We ran r²SCAN with a full core hole on the O atom (of those within 4 Å) whose 1s level changes most at an O vacancy (charge +2) in In-Ga-Zn oxide (amorphous, 3:1:2 metal atomic ratio) (remark: such values missed their lab check; a learned potential made the glass; some sites aren't minima in HSE06; some sites include a lasting rearrangement of the glass) and found that its site-averaged oxygen K-edge X-ray absorption centroid shift (29 sites, each referenced to the same atom without the defect) is -0.07 eV, its O K-edge XANES centroid shift vs. the same atom without the defect (min of 29 sites) is -0.90 eV, its change in centroid energy of an atom's O K-edge absorption on introducing the defect, highest of 29 sites is 0.61 eV, its SD (1σ) of the shift in O K-edge XANES centroid energy over 29 sites is 0.28 eV, its ΔE_centroid(O K-edge), defect minus pristine at the same atom, mean of 6 sites bonded to 2 In, 1 Ga and 1 Zn is -0.15 eV and its change in centroid energy of an atom's O K-edge absorption on introducing the defect, averaged over the 5 sites with a first coordination shell of 2 In and 2 Zn is -0.03 eV.